Calculated properties

Within r²SCAN+rVV10, a surface Zr atom (bonded to 6 O, and to C of the adsorbate; 1.2 Å below the adsorbate-free surface's top heavy atom) beside the adsorbed product of the step O-Zr(NMe2)3* → O-Zr(NMe2)(NMeCH2)* + HNMe2 (earlier: Zr(NMe2)4 binds at O-H and loses NMe2 as HNMe2) on hydroxylated monoclinic ZrO2(-111) surface (4.5 bridging OH/nm²) (θ = 0.75 nm⁻²) (remark: the product may have lower forms) is found to have a shortest bond length Zr-O of 2.08 Å, a longest bond length Zr-O of 2.24 Å and a bond length Zr-C (to the adsorbate) of 2.55 Å.